Computed values

## Cs2PbCl2At2 (space group I4/mmm), -1% uniaxial strain along [110]
DFT-LDA results
energy relative to the unstrained cell: 0.342 meV/atom
uniaxial stress, positive in tension: -0.267 GPa

## tetragonal Ru$_2$LaSiAs (space group #107), ε$_{biax}$ = -1% in the (001) plane
DFT (PBEsol) results
remark: without LO-TO splitting
highest zone-center phonon: 388 cm⁻¹

## orthorhombic SnScAgS$_4$ (space group #74)
DFT (PBEsol) results
bulk modulus: 74 GPa

## rhombohedral Al$_4$In$_3$P$_7$ (space group #160), cell parameters taken from In$_3$Al$_4$As$_7$
HSE12s+SOC results
calculated band gap: 1.83 eV

## monoclinic Ti$_2$In$_2$O$_7$ (space group #12)
CAM-B3LYP+SOC results
calculated band gap: 7.95 eV

## monoclinic ordered InP$_{0.6}$As$_{0.4}$ (space group #5)
HLE16 results
hole mass (harmonic mean over directions): 0.161 m_e

## tetragonal AlGa$_2$TlAs$_4$ (space group #121)
r2SCAN meta-GGA results
lowest optical phonon at the zone centre (negative if imaginary): 57.61 cm⁻¹

## monoclinic Al$_6$SbAs$_5$ (space group #8)
DFT (PBEsol) results
lowest optical phonon at the zone centre (negative if imaginary): 48.29 cm⁻¹

## rhombohedral GaN (space group #160), ε$_{biax}$ = +0.8% in the (0001) plane
r2SCAN meta-GGA results
strain normal to the (0001) plane: -0.353 %

## tetragonal EuC$_2$ (space group #139), ε$_{biax}$ = +3% in the (001) plane, all other strains zero
PET-OMat-S (machine-learned potential) results
lowest optical phonon at the zone centre (negative if imaginary): 191.3 cm⁻¹

## tetragonal Ag$_2$PdZr (space group #139)
HSE06 hybrid DFT results
volume: 17.6 Å³ per atom

## hexagonal VTaB$_4$ (space group #191), 2/2 superlattice
r2SCAN meta-GGA results
density of states within about 0.4 eV of the Fermi level: 0.360 states/eV per atom

## tetragonal Cu$_2$BeI$_4$ (space group #121)
r2SCAN meta-GGA results
electron effective mass: 0.26 electron masses

## monoclinic AlGa$_2$InP$_2$As$_2$ (space group #8)
DFT (PBEsol) results
volume: 22.7 Å³ per atom

## KCaAs (space group P4/nmm)
r2SCAN meta-GGA results
volume: 33.4 Å³ per atom

## monoclinic ordered Ge$_{0.125}$Si$_{0.875}$ (space group #8), ε$_{biax}$ = -0.8% in the (001) plane
LC-ωPBE results
remark: without LO-TO splitting
highest zone-center phonon: 568 cm⁻¹